Calculated properties

Task: estimate the PET-MAD-S 1.6 (machine-learned potential) result for InTl3Fr2Cl6 [Amm2].
Answer: volume 37.2 Å³ per atom